compound; symmetry; system; method; remark; result; experiment
Cu2GaBS4; I-4; at 600 K; DFT (r2SCAN); -; "lattice thermal conductivity 3.2 W/(m K); isotopically pure lattice thermal conductivity 3.2 W/(m K); lattice thermal conductivity in 100 nm grains 2.0 W/(m K); lattice thermal diffusivity 1.3 mm²/s; isochoric heat capacity 2.43 MJ/(m³ K); heat capacity weighted anharmonic linewidth percent of frequency 4.4"; -
AgRhGeS4; Imma, No. 74; at 300 K; DFT (r2SCAN); -; "lattice thermal conductivity 5.1 W/(m K); isotopically pure lattice thermal conductivity 5.1 W/(m K); lattice thermal conductivity in 100 nm grains 2.9 W/(m K); lattice thermal diffusivity 2.6 mm²/s; isochoric heat capacity 1.96 MJ/(m³ K); heat capacity weighted anharmonic linewidth percent of frequency 1.3"; -
zirconium germanate; I41/amd, No. 141; at 300 K; DFT (r2SCAN); -; "lattice thermal conductivity (a) 13 W/(m K); lattice thermal conductivity (b) 13 W/(m K); lattice thermal conductivity (c) 16 W/(m K)"; -
potassium silicide; I41/acd, No. 142; at 300 K; DFT (r2SCAN); -; "lattice thermal conductivity 0.66 W/(m K); isotopically pure lattice thermal conductivity 0.66 W/(m K); lattice thermal conductivity in 100 nm grains 0.60 W/(m K); lattice thermal diffusivity 0.51 mm²/s; isochoric heat capacity 1.28 MJ/(m³ K); heat capacity weighted anharmonic linewidth percent of frequency 3.6"; -
magnesium orthosilicate; Cmc21, No. 36; at 300 K; DFT (r2SCAN); -; "lattice thermal conductivity (a) 14 W/(m K); lattice thermal conductivity (b) 6.8 W/(m K); lattice thermal conductivity (c) 9.0 W/(m K)"; Mg2SiO4 (forsterite, Pnma): thermal conductivity 3.3 W/(m K) (ceramic)
Sr2Ga2SiO7; P21; at 600 K; DFT (r2SCAN); -; "lattice thermal conductivity (a) 1.3 W/(m K); lattice thermal conductivity (b) 1.6 W/(m K); lattice thermal conductivity (c) 1.5 W/(m K)"; -
RbGd2CuS4; Cmcm, No. 63; at 600 K; DFT (r2SCAN); -; "lattice thermal conductivity (a) 2.0 W/(m K); lattice thermal conductivity (b) 1.1 W/(m K); lattice thermal conductivity (c) 1.3 W/(m K)"; -
BaMn2(PO4)2; R-3, No. 148; at 300 K; r2SCAN+U; -; "lattice thermal conductivity 2.3 W/(m K); isotopically pure lattice thermal conductivity 2.3 W/(m K); lattice thermal conductivity in 100 nm grains 1.9 W/(m K); lattice thermal diffusivity 1.0 mm²/s; isochoric heat capacity 2.29 MJ/(m³ K); heat capacity weighted anharmonic linewidth percent of frequency 2.7"; -
Ni9O10; P-1, No. 2; at 600 K; r2SCAN+U; -; "lattice thermal conductivity 5.8 W/(m K); isotopically pure lattice thermal conductivity 5.8 W/(m K); lattice thermal conductivity in 100 nm grains 4.5 W/(m K); lattice thermal diffusivity 1.4 mm²/s; isochoric heat capacity 4.13 MJ/(m³ K); heat capacity weighted anharmonic linewidth percent of frequency 3.5"; -
CaBi4O9; P2/c; at 300 K; DFT (r2SCAN); -; "lattice thermal conductivity (a) 1.5 W/(m K); lattice thermal conductivity (b) 1.4 W/(m K); lattice thermal conductivity (c) 1.8 W/(m K)"; -
Hf2Ge; I4/mcm, No. 140; at 600 K; DFT (r2SCAN); "metallic, and in good metals electrons carry most of the heat; by r2SCAN, their part is 31 W/(m K) at 300 K; the lattice part leaves out scattering by electrons, so may be too high"; "lattice thermal conductivity 9.7 W/(m K); isotopically pure lattice thermal conductivity 10 W/(m K); lattice thermal conductivity in 100 nm grains 6.3 W/(m K); lattice thermal diffusivity 4.6 mm²/s; isochoric heat capacity 2.13 MJ/(m³ K); heat capacity weighted anharmonic linewidth percent of frequency 0.70"; -
ErPdSb; F-43m, No. 216; at 300 K; DFT (r2SCAN); -; "lattice thermal conductivity 7.5 W/(m K); isotopically pure lattice thermal conductivity 7.7 W/(m K); lattice thermal conductivity in 100 nm grains 4.7 W/(m K); lattice thermal diffusivity 4.3 mm²/s; isochoric heat capacity 1.74 MJ/(m³ K); heat capacity weighted anharmonic linewidth percent of frequency 0.76"; -
Sm3CuSiS7; P63; at 600 K; DFT (r2SCAN); -; "lattice thermal conductivity (a) 1.2 W/(m K); lattice thermal conductivity (b) 1.2 W/(m K); lattice thermal conductivity (c) 1.6 W/(m K)"; -
LuV2O6; P-1; at 300 K; r2SCAN+U; -; "lattice thermal conductivity 4.5 W/(m K); isotopically pure lattice thermal conductivity 4.5 W/(m K); lattice thermal conductivity in 100 nm grains 3.1 W/(m K); lattice thermal diffusivity 1.7 mm²/s; isochoric heat capacity 2.62 MJ/(m³ K); heat capacity weighted anharmonic linewidth percent of frequency 2.3"; -
Ho2Cu(SO4)2(TeO3)2; P-1, No. 2; at 600 K; DFT (r2SCAN); -; "lattice thermal conductivity (a) 1.6 W/(m K); lattice thermal conductivity (b) 1.1 W/(m K); lattice thermal conductivity (c) 1.1 W/(m K)"; -
Mg14ZnCoO16; P4/mmm, No. 123; at 300 K; r2SCAN+U; -; "lattice thermal conductivity (a) 26 W/(m K); lattice thermal conductivity (b) 26 W/(m K); lattice thermal conductivity (c) 28 W/(m K)"; -
marinite Li2Co(SO4)2; -; at 300 K; r2SCAN+U; -; "lattice thermal conductivity (a) 3.7 W/(m K); lattice thermal conductivity (b) 2.6 W/(m K); lattice thermal conductivity (c) 3.5 W/(m K)"; -
Ta2PdSe2S4; C2/m, No. 12; at 600 K; r2SCAN+rVV10; -; "lattice thermal conductivity (a) 1.2 W/(m K); lattice thermal conductivity (b) 14 W/(m K); lattice thermal conductivity (c) 5.2 W/(m K)"; -
CoSnTeO6; P-31c, No. 163; at 300 K; r2SCAN+U; -; "lattice thermal conductivity (a) 9.1 W/(m K); lattice thermal conductivity (b) 9.1 W/(m K); lattice thermal conductivity (c) 6.4 W/(m K)"; -
BaMn(PO4)2; C2/m, No. 12; at 600 K; r2SCAN+U; -; "lattice thermal conductivity (a) 1.8 W/(m K); lattice thermal conductivity (b) 2.5 W/(m K); lattice thermal conductivity (c) 1.2 W/(m K)"; -
NiFe2(PO4)3; R-3c, No. 167; at 600 K; r2SCAN+U; "metallic, and in good metals electrons carry most of the heat; the lattice part leaves out scattering by electrons, so may be too high"; "lattice thermal conductivity (a) 1.5 W/(m K); lattice thermal conductivity (b) 1.5 W/(m K); lattice thermal conductivity (c) 1.5 W/(m K)"; -
sillimanite (Al2SiO5); -; at 300 K; DFT (r2SCAN); -; "lattice thermal conductivity 19 W/(m K); isotopically pure lattice thermal conductivity 19 W/(m K); lattice thermal conductivity in 100 nm grains 11 W/(m K); lattice thermal diffusivity 7.8 mm²/s; isochoric heat capacity 2.46 MJ/(m³ K); heat capacity weighted anharmonic linewidth percent of frequency 0.84"; thermal conductivity 9.09 W/(m K) (sillimanite, polycrystal, 298 K)
Al3O3N; Pnma, No. 62; at 300 K; DFT (r2SCAN); -; "lattice thermal conductivity (a) 43 W/(m K); lattice thermal conductivity (b) 39 W/(m K); lattice thermal conductivity (c) 41 W/(m K)"; -
SiAsS; P-1, No. 2; at 300 K; r2SCAN+rVV10; -; "lattice thermal conductivity (a) 7.4 W/(m K); lattice thermal conductivity (b) 20 W/(m K); lattice thermal conductivity (c) 4.5 W/(m K)"; -